With r2SCAN+rVV10, we obtain for NaTiF4 (P21/c) a net magnetic moment μ of 0.00 μB per atom.

Calculations on MnK3Se4 (I-43m) with DFT (r2SCAN) yield a net magnetic moment μ of 0.00 μB per atom.

Calculations on AcCeF6 (P2_1/m) with DFT (PBEsol) (remark: the magnetic order is undecided) yield a net magnetic moment μ of 0.12 μB per atom.

Calculations on Ca2Ge3O8 (C2/m) with hybrid DFT (HSE06) yield a net magnetic moment μ of 0.00 μB per atom.

Calculations on AlKH4 (I4_1/amd) with DFT (r2SCAN) yield a net magnetic moment μ of 0.00 μB per atom.

With DFT (r2SCAN), we obtain for L12-ordered Pt3Ni a net magnetic moment μ of 0.00 μB per atom.

With DFT (r2SCAN), we obtain for MnFe2IrO8 (Imm2) (remark: the magnetic order is undecided) a net magnetic moment μ of 0.15 μB per atom.

With DFT (r2SCAN), we obtain for AlKCs2F6 (R-3m) a net magnetic moment μ of 0.00 μB per atom.

Calculations on VTi2Cl6 (C2/m) with r2SCAN+U+rVV10 yield a net magnetic moment μ of 0.00 μB per atom.

Calculations on TlSbS2 (C2/c) with r2SCAN+rVV10 yield a net magnetic moment μ of 0.00 μB per atom.

Calculations on Fe2LaSr2O7 (I4/mmm) with DFT (r2SCAN) (remark: the magnetic order is undecided) yield a net magnetic moment μ of 0.00 μB per atom.

With r2SCAN+rVV10, we obtain for Mg(NO3)2·2H2O (P21/c) a net magnetic moment μ of 0.00 μB per atom.